With RPBE, we obtain for a (001)-oriented V8Si9As7 surface (P4mm) (slab: large) an adsorption energy of H by RPBE of -0.11 eV, an adsorption energy of S by RPBE of -0.52 eV and an adsorption energy of H less that of S by RPBE of 0.42 eV.
With RPBE, we obtain for a (0001)-oriented Rh4Pd2Pt surface (R-3m) an adsorption energy of H by RPBE of -0.20 eV.
With RPBE, we obtain for the (100) surface of Ti4C3N (Pm-3m) (slab: large) an adsorption energy of H by RPBE of -0.15 eV.
Calculations on the (0001) surface of Ni3SbAs (P-6m2) with RPBE yield an adsorption energy of H by RPBE of -0.05 eV, an adsorption energy of O by RPBE of 1.12 eV and an adsorption energy of H less that of O by RPBE of -1.18 eV.
With RPBE, we obtain for the (10-10) surface of ScTiN2 (P63/mmc) an adsorption energy of H by RPBE of -0.35 eV.
Calculations on a (111)-oriented Ag27In4P surface (Pm-3m) (slab: large) with RPBE yield an adsorption energy of H by RPBE of -0.26 eV, an adsorption energy of Cl by RPBE of -0.74 eV and an adsorption energy of H less that of Cl by RPBE of 0.49 eV.
Calculations on a (001)-oriented Ti2Ta18Hg3Cd surface (P4mm) with RPBE yield an adsorption energy of H by RPBE of 0.30 eV, an adsorption energy of OH by RPBE of 0.36 eV and an adsorption energy of H less that of OH by RPBE of -0.06 eV.
With RPBE, we obtain for a (111)-oriented NiBe3 surface (Pm-3m) an adsorption energy of H by RPBE of -0.42 eV.
With RPBE, we obtain for a (001)-oriented NbMoC surface (P4/nmm) (slab: large) an adsorption energy of H by RPBE of -0.02 eV, an adsorption energy of S by RPBE of -0.52 eV and an adsorption energy of H less that of S by RPBE of 0.50 eV.
With RPBE, we obtain for a (01-12)-oriented Ta2V4O9 surface (P-3c1) an adsorption energy of H by RPBE of -0.51 eV.
With RPBE, we obtain for a (001)-oriented Hf8ON2 surface (C2/m) an adsorption energy of H by RPBE of -1.22 eV.
Calculations on MoGaAl (Cmcm) with RPBE (remark: −0.45 eV on another face) yield an adsorption energy of H by RPBE of -0.20 eV.
With RPBE, we obtain for Li3Ni2Zn8 (I-43m) (remark: relaxed again to a volume 9% larger than its try's) an adsorption energy of H by RPBE of -0.45 eV.
Calculations on a (111)-oriented PtCu6Ga surface (Fm-3m) with RPBE yield an adsorption energy of H by RPBE of -0.22 eV.
With RPBE, we obtain for a (010)-oriented AuAlS2 surface (Pna2_1) (remark: relaxed again to a b axis 7% longer than its try's) an adsorption energy of H by RPBE of 0.73 eV.
Calculations on a (10-10)-oriented LiNi16Si24Te8 surface (P-3m1) (slab: large) with RPBE (remark: relaxed again to a volume 8% larger than its try's) yield an adsorption energy of H by RPBE of -0.34 eV.
With RPBE, we obtain for the (010) surface of VMnSn2Sb2 (F222) an adsorption energy of H by RPBE of -0.13 eV.
Calculations on a (001)-oriented NiTi2Mo7S18 surface (Cm) with RPBE yield an adsorption energy of H by RPBE of -0.05 eV, an adsorption energy of OH by RPBE of 0.17 eV and an adsorption energy of H less that of OH by RPBE of -0.23 eV.
Calculations on the (10-10) surface of Ni3Sn (P63/mmc) (slab: large) with RPBE yield an adsorption energy of H by RPBE of -0.42 eV, an adsorption energy of S by RPBE of -1.30 eV and an adsorption energy of H less that of S by RPBE of 0.88 eV.
Calculations on a (010)-oriented Sc2Nb5Ga3Al20 surface (Cmmm) with RPBE yield an adsorption energy of H by RPBE of -0.21 eV, an adsorption energy of N by RPBE of -0.74 eV and an adsorption energy of H less that of N by RPBE of 0.52 eV.
With RPBE, we obtain for a (110)-oriented Mn surface (I-43m) (remark: relaxed again to an a axis 7% shorter than its try's) an adsorption energy of H by RPBE of -0.69 eV, an adsorption energy of N by RPBE of -1.51 eV and an adsorption energy of H less that of N by RPBE of 0.83 eV.
With RPBE, we obtain for the (110) surface of NiCuZn2 (Fm-3m) (slab: large) (remark: relaxed again to a volume 8% larger than its try's) an adsorption energy of H by RPBE of -0.14 eV, an adsorption energy of S by RPBE of -1.21 eV and an adsorption energy of H less that of S by RPBE of 1.07 eV.
Calculations on a (111)-oriented L21 ScCu2Ga surface with RPBE yield an adsorption energy of H by RPBE of -0.44 eV, an adsorption energy of CH3 by RPBE of 0.37 eV and an adsorption energy of H less that of CH3 by RPBE of -0.82 eV.
With RPBE, we obtain for a (100)-oriented Ru4AlGe3 surface (Pmmm) an adsorption energy of H by RPBE of -0.18 eV, an adsorption energy of S by RPBE of -0.68 eV and an adsorption energy of H less that of S by RPBE of 0.49 eV.